Al4PAsSb2 (R3m), neutral As vacancy, 32-atom cell, from the pure elements | PBE+D3 (remark: doubtful: it includes the strain energy of another functional's geometry) | E$_f$: 3.80 eV